DFT results

When KCl (Fm-3m) is measured, the electronic permittivity is 2.2 (298 K) and the refractive index is 1.4904 (at 589 nm, 293 K, relative to air). With r2SCAN+D4, we obtain for muriate of potash a mean high-frequency relative permittivity of 2.260, a mean long-wavelength refractive index of 1.503 and a linear birefringence (e-ray index minus o-ray index) of 0.000. Calculations on Cu2AlGaO4 (copper aluminum gallium oxide) (P2/c) (superlattice with a 2 + 2 repeat) with DFT-PBEsol yield a mean high-frequency relative permittivity of 5.881 and a mean long-wavelength refractive index of 2.425.